According to HSE06 on r²SCAN geometries, an O atom (neighbours Zn at 1.91 Å (which has 4 O), Zn at 1.96 Å (4 O), In at 2.03 Å (2 O); 3.4 Å from the defect) at an O vacancy holding one H (charge 0; as H on metal; the missing O was bonded to 1 In and 2 Zn; nearest metals Zn at 1.8 Å, Zn at 1.9 Å, In at 2.5 Å, Zn at 2.8 Å and In at 3.0 Å) in amorphous In-Ga-Zn oxide (In:Ga:Zn = 1:1:4) (remark: not checked against measurements; a learned potential made the glass; this form is never the stable one in HSE06) has an isotropic component of the ¹⁷O hyperfine tensor of -37.3 MHz, a ¹⁷O hyperfine principal value (smallest in magnitude) of -17.2 MHz, a principal ¹⁷O HFCC (middle in magnitude) of -17.6 MHz and an oxygen-17 principal hyperfine parameter A of largest magnitude of -76.9 MHz. According to harmonic transition-state theory on rev-vdW-DF2, the reaction vtms* → Si(CH3)2(CHCH2)* + CH3* on Al/Cu-terminated θ-CuAl2(101) (vtms: vinyltrimethylsilane, SiC5H12) (remark: this method missed its lab check on barriers) has a base-10 logarithm of the forward reaction rate constant in s⁻¹ at 200 °C of -2.0, a base-10 logarithm of the forward reaction rate constant in s⁻¹ at 300 °C of 0.6, a base-10 logarithm of the forward reaction rate constant in s⁻¹ at 400 °C of 2.5, a log10(k_rev/s⁻¹) at 300 °C, per site at unit coverages of 1.9 and a log10 of the reactive sticking coefficient at 300 °C of -9.8. According to transition-state theory on rev-vdW-DF2//r²SCAN+rVV10, the reaction O-SiHCl2* + NH3 → O-SiCl2(NH2)* + H2 (co-reactant's ligand exchange; following O-H* + SiHCl3 → O-SiHCl2* + HCl; the grafted Si is bonded to one O of the surface) on α-cristobalite SiO2(101) at a hydroxyl coverage of 4.9 nm⁻² (one OH per silanol Si) (1.63 nm² cell) (remark: r2SCAN+rVV10 missed its lab check on barriers) has a log10 k for the surface reaction of the adsorbed reactant (k in s⁻¹, 300 °C) of 1.6 and a log10 k for the surface reaction of the adsorbed reactant (k in s⁻¹, 400 °C) of 3.1. According to DFT-PBEsol, an atom of ruthenium in place of silicon at the coincidence boundary between Si-terminated (111) CoSi2 and N-terminated (0001) TaN of the WC structure type (one solute atom per 0.86 nm², matched at 7:12 surface cells, rotated by 10.9°, TaN strained by -2.2% and -2.2%) (remark: not checked against measurements; an idealized interface, with no sites tried inside the TaN; a lower structure may exist; the clean interface may be only metastable) has a solute segregation energy to the energetically preferred site from a substitutional site in bulk CoSi2 (negative if bound) of -0.58 eV. According to PBEsol (partly with r²SCAN force constants) + T-matrix and Boltzmann transport, P on Si's site in β-Si3N4 (P63/m) (charge -3, P relaxed off the site, like an interstitial beside a vacancy, no free-carrier scattering, 1e20 defects/cm³) (remark: the same calculation in r2SCAN missed its lab check on dopants that give free carriers; the defect's scattering is probably a little low; this method makes the pure crystal's conductivity far too high) has an average phonon-defect scattering rate at 2 THz due to force-constant changes only of 1.2 ns⁻¹, an average phonon-defect scattering rate at 3 THz due to force-constant changes only of 11 ns⁻¹, an average phonon-defect scattering rate at 4 THz due to force-constant changes only of 40 ns⁻¹, an average phonon-defect scattering rate at 6 THz due to force-constant changes only of 220 ns⁻¹, an average phonon-defect scattering rate at 8 THz due to force-constant changes only of 220 ns⁻¹ and an average phonon-defect scattering rate at 12 THz due to force-constant changes only of 200 ns⁻¹. According to transition-state theory on ωB97M-V//r²SCAN+rVV10, the ligand transfer F* + SiCl3(CH3) → Cl* + SiFCl2(CH3), which hands Cl to a top Hf atom (originally bonded to 6 F) on amorphous HfF4 (1.39 nm² cell) (remark: r2SCAN+rVV10 missed its lab check on barriers; one site of one small amorphous model) has a log10 of the reaction rate per free site (s⁻¹) from the gas at 1 Torr and 150 °C of -1.2, a log10 of the reaction rate per free site (s⁻¹) from the gas at 1 Torr and 250 °C of -1.0, a log10 of the reaction rate per free site (s⁻¹) from the gas at 1 Torr and 350 °C of -0.9, a log10 k (k in s⁻¹) at 150 °C, starting from the adsorbed state of 4.5, a log10 k (k in s⁻¹) at 250 °C, starting from the adsorbed state of 5.9 and a log10 k (k in s⁻¹) at 350 °C, starting from the adsorbed state of 6.9. According to RPBE//rev-vdW-DF2, the reaction Si2Cl6* → 2 SiCl3* on Si-terminated CoSi2(111) precovered with 3.4 acac per nm² (1.49 nm² cell, acac: acetylacetonate) (remark: the surface itself rearranges; the layer rearranges into a lower form than its reference; the layer has a lower arrangement that the search missed; counts from the reactant's rearranged layer; the top may be too high, as its layer is in a higher form than the reactant's; the barrier may be too low, as DFT didn't follow the whole path; the reactant is unbound in this method, so this means little) has an activation energy from the adsorbed reactant of 1.74 eV. At the HSE06 on r²SCAN geometries level, an O atom (neighbours In at 2.12 Å (which has 4 O), In at 2.26 Å (4 O), In at 2.30 Å (6 O), In at 2.43 Å (6 O); 2.53 Å from the defect) at an O vacancy holding one H (charge 0; as H on metal; the missing O was bonded to 2 In and 2 Zn; nearest metals Zn at 1.9 Å, In at 2.0 Å, In at 2.0 Å, Zn at 2.3 Å and Zn at 3.1 Å) in amorphous oxide with a metal composition of In:Ga:Zn = 5:1:6 (remark: not checked against measurements; a learned potential made the glass; it may ionize in a larger cell; this form is never the stable one in HSE06) shows an isotropic component of the ¹⁷O hyperfine tensor of -40.9 MHz, a ¹⁷O hyperfine principal value (smallest in magnitude) of -29.3 MHz, a principal ¹⁷O HFCC (middle in magnitude) of -29.6 MHz and an oxygen-17 principal hyperfine parameter A of largest magnitude of -63.9 MHz. According to DFT-r2SCAN, the recoil ejection of Ti from the surface of TiN(100) partially O-substituted on the N sublattice at 1.4 per nm², initially bare (kick along the outward normal to the Ti atom, which has 4 Ti-N and 1 Ti-O bonds to the surface and lies 0.20 Å below the highest atom, 0.71 nm² cell at 0 K) (remark: not checked against measurements; the free atom's calculated spin isn't the real one's) has a neutral Ti removal energy at frozen geometry of 8.79 eV. According to DFT-PBEsol, Ti diffusion in bulk Mo (remark: the same calculation in r2SCAN missed its lab check) has an E_m(Ti_Mo–V_Mo) of 1.40 eV. According to HISS, the Sc_{Si}–V_{Si} center in 4H-SiC (on the hexagonal site of Si and the quasi-cubic site of Si, net spin 2 μB at charge -1 and 3 μB at charge -2, in a metastable form at charge -1) (remark: the same atoms are lower as another defect; may be a broken-symmetry spin state; the spin is unsure; the pair isn't bound at some charges; such barriers missed their lab check, and real ones can be far lower) has a classical electron-capture energy barrier from the crossing of the configuration-coordinate curves, initial charge -1 of 1.80 eV and a nonradiative electron capture barrier in the Marcus approximation, charge state -1 before capture of 1.68 eV. At the HSE06 on r²SCAN geometries level, an O atom (bonded to 3 In; 3.64 Å from the defect) at interstitial H (charge -1; as H on metal; nearest metals Zn at 1.9 Å, Ga at 2.0 Å, In at 2.1 Å, In at 3.1 Å and In at 3.1 Å) in amorphous oxide with a metal composition of In:Ga:Zn = 10:1:1 (remark: such values missed their lab check; a learned potential made the glass; usually not the lowest form at this charge) shows a C_Q(¹⁷O) of 4.07 MHz.